{"compound": "reaction Ru(PhEt)(chd)* → Ru(cyclo[C(CHCH3)CHCHCHCHCH])(chd)* + H* on Ru(10-11)", "system": "PhEt: ethylbenzene, chd: 1,3-cyclohexadiene", "method": "r2SCAN+rVV10//rev-vdW-DF2", "remark": "the same calculation in rev-vdW-DF2 missed its lab check; an adsorbed state has a lower form, perhaps behind a barrier", "activation energy from the adsorbed reactant [eV]": 0.34}
{"compound": "surface reaction H2O* → OH* + H* on the (111) face of iridium at an initial methylcyclopentadienyl (MeCp) coverage of 1.9 nm⁻²", "system": "surface cell area 1.61 nm²", "method": "RPBE//rev-vdW-DF2", "activation energy from the adsorbed reactant [eV]": 0.99, "Ea,rev (from separately adsorbed products) [eV]": 0.53}
{"compound": "decomposition of adsorbed C6H6 to an adsorbed CCHCHCHCHCH ring and an adsorbed hydrogen atom on Rh(100)", "method": "r2SCAN+rVV10//rev-vdW-DF2", "remark": "the same calculation in rev-vdW-DF2 missed its lab check", "activation energy from the adsorbed reactant [eV]": 1.39, "apparent activation energy relative to the gas-phase reactant [eV]": -1.97}
{"compound": "bond-breaking step MoOF4* → MoF4* + O* on zinc-precovered molybdenum (110), 14.3 Zn nm⁻²", "system": "surface cell area 1.12 nm²", "method": "optB88-vdW//rev-vdW-DF2", "remark": "the same calculation in rev-vdW-DF2 missed its lab check on clean surfaces' barriers; DFT didn't follow the whole path", "activation energy from the adsorbed reactant [eV]": 1.65, "apparent activation energy relative to the gas-phase reactant [eV]": 0.25}